First-principles data

| formula | symmetry | functional | remark | ΔH$_{mix}$ relative to HfZrSeTe$_{3}$ (Cm) and TiZrSeTe$_{3}$ (Cm) [meV atom⁻¹] |
|---|---|---|---|---|
| HfTiZr2Se2Te6 | P1 | HSE06+D3(BJ) | doubtful: it includes the strain energy of another functional's geometry | 4.548 |